| Compound | Case | Method | Remark | Result |
|---|---|---|---|---|
| amorphous porous organosilicate (SiCOH) with a 2:3 molar ratio of methyl groups to silicon (Si₂₇C₁₈O₄₅H₅₄ structural model) | reaction Si-O + HBr → Si-Br + H-O of one molecule with one Si-O bond, a single typical 1.62 Å bond between the attacked Si (bound to 4 O) and the leaving O (bound to 2 Si, bond angle 141°) | r²SCAN+rVV10 | the glass is a bond-switching model | ZPE(pre-reaction complex) − ZPE(free molecule) − ZPE(empty glass) 0.05 eV; ΔE_ZPE for the reaction (starting from the free gas and the empty glass) 0.14 eV |
| glassy phosphosilicate network of composition Si₃₂P₄O₇₄ with 0.125 P atoms per Si | reaction Si-O + H2 → Si-H + H-O of one molecule with one Si-O bond, a single typical 1.63 Å bond between the attacked Si (bound to 4 O) and the leaving O (bound to 2 Si, bond angle 130°) | r²SCAN+rVV10 | the glass is a bond-switching model | ZPE(pre-reaction complex) − ZPE(free molecule) − ZPE(empty glass) 0.02 eV; change in zero-point energy from the isolated gas molecule and empty glass to the transition state 0.09 eV; ΔE_ZPE for the reaction (starting from the free gas and the empty glass) 0.24 eV |
| hydrogenated a-Si containing 10 atomic percent hydrogen (represented by H₁₂Si₁₀₈) | reaction Si-Si + H2O → Si-OH + H-Si of one molecule with one Si-Si bond, one typical bond, r = 2.37 Å, CN = 4 for the attacked Si and 4 for the leaving Si, all neighbors Si, leaving-atom angles to the bond 90°/96°/116° | r²SCAN+rVV10 | a learned potential made the glass; some cells of the glass have a lower form | ZPE(pre-reaction complex) − ZPE(free molecule) − ZPE(empty glass) 0.06 eV; ΔE_ZPE for the reaction (starting from the free gas and the empty glass) 0.00 eV |
| Si₄₀O₄₀N₁₈C₁₀H₁₄ model of amorphous SiOCN with 11 at.% hydrogen | reaction Si-N + H2 → Si-H + H-N of one molecule with one Si-N bond, at a representative 1.77 Å Si–N bond, attacked Si coordinated by 1 O, 2 N and 1 C, leaving N by 3 Si at 107° and 122° to the bond | r²SCAN+rVV10 | the glass is a bond-switching model | ZPE(pre-reaction complex) − ZPE(free molecule) − ZPE(empty glass) 0.18 eV |
| F-doped silicon oxide (SiOF) with 7 at.% F (amorphous Si₃₆F₈O₆₈ model) | reaction Si-O + HF → Si-F + H-O of one molecule with one Si-O bond, a single typical 1.62 Å bond between the attacked Si (bound to 4 O) and the leaving O (bound to 2 Si, bond angle 150°) | r²SCAN+rVV10 | the glass is a bond-switching model | ZPE(pre-reaction complex) − ZPE(free molecule) − ZPE(empty glass) 0.08 eV; change in zero-point energy from the isolated gas molecule and empty glass to the transition state 0.01 eV; ΔE_ZPE for the reaction (starting from the free gas and the empty glass) 0.11 eV |
| hydrogenated amorphous SiC with 42 atomic percent hydrogen (simulated as Si₄₀C₄₄H₆₀) | reaction Si-Si + NH3 → Si-NH2 + H-Si of one molecule with one Si-Si bond, at one 2.39 Å bond picked for a low product, with the attacked Si bonded to 1 H, 2 C and 1 Si, and the leaving Si to 2 C and 2 Si at angles of 95°, 115° and 130° to the bond | r²SCAN+rVV10 | the glass is a bond-switching model; other bonds change too | ZPE(pre-reaction complex) − ZPE(free molecule) − ZPE(empty glass) 0.12 eV; change in zero-point energy from the isolated gas molecule and empty glass to the transition state -0.04 eV |
| organosilicate glass (SiCOH) with CH2 as a quarter of its bridges (modelled as Si32C16O48H32) | reaction Si-O + H2 → Si-H + H-O of one molecule with one Si-O bond, at one 1.63 Å bond picked as typical, with the attacked Si bonded to 4 O, and the leaving O to 2 Si at an angle of 144° to the bond | r²SCAN+rVV10 | the glass is a bond-switching model | ZPE(pre-reaction complex) − ZPE(free molecule) − ZPE(empty glass) 0.02 eV; change in zero-point energy from the isolated gas molecule and empty glass to the transition state 0.13 eV; ΔE_ZPE for the reaction (starting from the free gas and the empty glass) 0.26 eV |
| hydrogenated amorphous silicon carbonitride (SiCN:H) with 39% H (modelled as Si36N22C28H54) | reaction Si-CH3 + H2 → Si-H + CH4 of one molecule with one Si-CH3 bond, at one 1.88 Å bond picked as typical, with the attacked Si bonded to 4 C, and the leaving C to 3 H and 1 Si at angles of 107°, 113° and 115° to the bond | r²SCAN+rVV10 | the glass is a bond-switching model | ZPE(pre-reaction complex) − ZPE(free molecule) − ZPE(empty glass) 0.03 eV; vibrational zero-point term in the reaction energy (starting from the free molecule and the gas-free glass, ending with the by-product as free gas) 0.17 eV |
| borosilicate glass with four B to 15 Si (modelled as Si30B8O72) | reaction B-O + H2O → B-OH + H-O of one molecule with one B-O bond, at one 1.37 Å bond picked for a low transition state, with the attacked B bonded to 3 O, and the leaving O to 1 B and 1 Si at an angle of 124° to the bond | r²SCAN+rVV10 | the glass is a bond-switching model | ZPE(pre-reaction complex) − ZPE(free molecule) − ZPE(empty glass) 0.12 eV; change in zero-point energy from the isolated gas molecule and empty glass to the transition state 0.00 eV; ΔE_ZPE for the reaction (starting from the free gas and the empty glass) 0.12 eV |
| non-crystalline Al₂O₃ | reaction Al-O + H2 → Al-H + H-O of one molecule with one Al-O bond, breaking one 1.83 Å bond picked so that both TS and product lie low in energy, where the target Al has 5 bonds to O and the outgoing O has 3 to Al, the breaking one meeting the others at 118° and 148° | r²SCAN+rVV10 | a learned potential made the glass; other bonds change too; includes a lasting rearrangement of the glass | ZPE(pre-reaction complex) − ZPE(free molecule) − ZPE(empty glass) 0.16 eV; change in zero-point energy from the isolated gas molecule and empty glass to the transition state 0.15 eV; ΔE_ZPE for the reaction (starting from the free gas and the empty glass) 0.24 eV |
| non-crystalline InGaZnO₄ | reaction Ga-O + H2 → Ga-H + H-O of one molecule with one Ga-O bond, at one 1.86 Å bond picked as typical, with the attacked Ga bonded to 4 O, and the leaving O to 2 Ga, 1 Zn and 1 In at angles of 83°, 98° and 116° to the bond | r²SCAN+rVV10 | a learned potential made the glass | ZPE(pre-reaction complex) − ZPE(free molecule) − ZPE(empty glass) 0.21 eV |
| Si₂₈B₂₄N₅₄C₈H₁₀ model of amorphous SiBCN with 8 at.% hydrogen | reaction Si-C + H2 → Si-H + H-C of one molecule with one Si-C bond, scission of a representative 1.96 Å bond, with 3 N and 1 C around the attacked silicon and 1 B and 3 Si around the leaving carbon, whose other bonds lie 80°, 108° and 134° from it | r²SCAN+rVV10 | the glass is a bond-switching model; this glass's gap and easiest reactions may be those of defects | ZPE(pre-reaction complex) − ZPE(free molecule) − ZPE(empty glass) 0.26 eV |
| organosilicate glass (SiCOH) with CH3/Si = 1 (Si₂₂C₂₂O₃₃H₆₆ model) | reaction Si-O + HF → Si-F + H-O of one molecule with one Si-O bond, attack at the Si of one SiO2C2 unit, 1.64 Å bond picked for low saddle-point energy, leaving O shared by 2 Si with a bridging angle of 137° | r²SCAN+rVV10 | the glass is a bond-switching model | ZPE(pre-reaction complex) − ZPE(free molecule) − ZPE(empty glass) 0.07 eV; ΔE_ZPE for the reaction (starting from the free gas and the empty glass) 0.09 eV |
| SiOₓ (amorphous, x = 1.75, cell formula Si₄₀O₇₀) | reaction Si-O + NH3 → Si-NH2 + H-O of one molecule with one Si-O bond, one site chosen for a low-lying TS, d(Si–O) = 1.63 Å, ∠Si–O–Si = 140°, 4 O on the attacked Si, 2 Si on the leaving O | r²SCAN+rVV10 | the glass is a bond-switching model | ZPE(pre-reaction complex) − ZPE(free molecule) − ZPE(empty glass) 0.13 eV; change in zero-point energy from the isolated gas molecule and empty glass to the transition state 0.00 eV; ΔE_ZPE for the reaction (starting from the free gas and the empty glass) 0.06 eV |
| SiN:H (amorphous, H content 20 at.%, model Si₄₄N₆₂H₂₆) | reaction Si-H + H2S → Si-SH + H2 of one molecule with one Si-H bond, one typical site, r(Si–H) = 1.48 Å, CN of attacked Si = 1 H + 3 N, CN of leaving H = 1 Si | r²SCAN+rVV10 | the glass is a bond-switching model | ZPE(pre-reaction complex) − ZPE(free molecule) − ZPE(empty glass) 0.12 eV; change in zero-point energy from the isolated gas molecule and empty glass to the transition state 0.02 eV; vibrational zero-point term in the reaction energy (starting from the free molecule and the gas-free glass, ending with the by-product as free gas) -0.10 eV |
| amorphous SiO2 with one OH group to six Si (modelled as Si36O75H6) | reaction Si-OH + H2O → Si-OH + H2O of one molecule with one Si-OH bond, at one 1.61 Å bond picked for a low transition state, with the attacked Si bonded to 4 O, and the leaving O to 1 H and 1 Si at an angle of 120° to the bond | r²SCAN+rVV10 | the glass is a bond-switching model | ZPE(pre-reaction complex) − ZPE(free molecule) − ZPE(empty glass) 0.11 eV; change in zero-point energy from the isolated gas molecule and empty glass to the transition state 0.03 eV |
| non-crystalline HfO₂ | reaction Hf-O + H2 → Hf-H + H-O of one molecule with one Hf-O bond, one bond selected for low E_TS, r = 2.35 Å, CN(attacked Hf) = 6 O, CN(leaving O) = 3 Hf, θ(Hf–O–Hf) = 101° and 139° relative to the bond | r²SCAN+rVV10 | a learned potential made the glass | ZPE(pre-reaction complex) − ZPE(free molecule) − ZPE(empty glass) 0.17 eV; change in zero-point energy from the isolated gas molecule and empty glass to the transition state 0.09 eV |
| non-crystalline ZrO₂ | reaction Zr-O + H2O → Zr-OH + H-O of one molecule with one Zr-O bond, one bond chosen as representative, 2.05 Å long, coordination 7 O at the attacked Zr and 3 Zr at the leaving O, angles to the bond at that O 98° and 140° | r²SCAN+rVV10 | a learned potential made the glass; other bonds change too | ZPE(pre-reaction complex) − ZPE(free molecule) − ZPE(empty glass) 0.14 eV |
| silicon-rich amorphous SiN:H network in which H makes up 13% of the atoms (Si₅₂N₅₆H₁₆ cell) | reaction Si-H + H2O → Si-OH + H2 of one molecule with one Si-H bond, at one 1.49 Å bond picked for a low transition state, with the attacked Si bonded to 1 H, 2 N and 1 Si, and the leaving H to 1 Si | r²SCAN+rVV10 | the glass is a bond-switching model | ZPE(pre-reaction complex) − ZPE(free molecule) − ZPE(empty glass) 0.11 eV; change in zero-point energy from the isolated gas molecule and empty glass to the transition state -0.01 eV; vibrational zero-point term in the reaction energy (starting from the free molecule and the gas-free glass, ending with the by-product as free gas) -0.14 eV |
| amorphous sp²-BN | reaction B-N + NH3 → B-NH2 + H-N of one molecule with one B-N bond, one bond chosen as representative, 1.46 Å long, coordination 3 N at the attacked B and 3 B at the leaving N, angles to the bond at that N 106° and 128° | r²SCAN+rVV10 | the glass is a bond-switching model; other bonds change too; the molecule is no longer intact at the start | ZPE(pre-reaction complex) − ZPE(free molecule) − ZPE(empty glass) 0.20 eV |
| non-crystalline Zr₂Al₂O₇ | reaction Al-O + NH3 → Al-NH2 + H-O of one molecule with one Al-O bond, at a 1.85 Å scissile bond chosen as representative, where the attacked aluminum has 6 O ligands and the leaving oxygen binds 2 Al and 1 Zr at 111° and 114° to the bond | r²SCAN+rVV10 | a learned potential made the glass; other bonds change too | ZPE(pre-reaction complex) − ZPE(free molecule) − ZPE(empty glass) 0.09 eV |
| non-crystalline Si₄O₅N₂ | reaction Si-O + H2O → Si-OH + H-O of one molecule with one Si-O bond, attack at the Si of one SiO3N1 unit, 1.64 Å bond picked for low saddle-point energy, leaving O shared by 2 Si with a bridging angle of 94° | r²SCAN+rVV10 | a learned potential made the glass | ZPE(pre-reaction complex) − ZPE(free molecule) − ZPE(empty glass) 0.08 eV; change in zero-point energy from the isolated gas molecule and empty glass to the transition state -0.01 eV; ΔE_ZPE for the reaction (starting from the free gas and the empty glass) 0.10 eV |
| non-crystalline SiO₂ | reaction Si-O + CH3OH → Si-OCH3 + H-O of one molecule with one Si-O bond, one site chosen for a low-lying TS, d(Si–O) = 1.64 Å, ∠Si–O–Si = 128°, 4 O on the attacked Si, 2 Si on the leaving O | r²SCAN+rVV10 | a learned potential made the glass | ZPE(pre-reaction complex) − ZPE(free molecule) − ZPE(empty glass) 0.08 eV; change in zero-point energy from the isolated gas molecule and empty glass to the transition state -0.02 eV; ΔE_ZPE for the reaction (starting from the free gas and the empty glass) 0.07 eV |
| non-crystalline ZrSiO₄ | reaction Si-O + H2O → Si-OH + H-O of one molecule with one Si-O bond, one reaction site chosen for a low transition state: 1.64 Å bond, attacked Si 4-fold coordinated by O, leaving O linked to 1 Si and 2 Zr, making angles of 100° and 137° with the bond | r²SCAN+rVV10 | a learned potential made the glass; other bonds change too | ZPE(pre-reaction complex) − ZPE(free molecule) − ZPE(empty glass) 0.11 eV |